| compound | system | theory | remark | solute segregation energy to the lowest-energy site from a substitutional site in bulk Cu (negative if bound) [eV] |
|---|---|---|---|---|
| Ru-doped Σ19(331)[1-10] symmetric tilt GB of fcc Cu | one solute atom per 1.11 nm² | DFT-PBEsol | the same calculation in r2SCAN missed its lab check | -0.12 |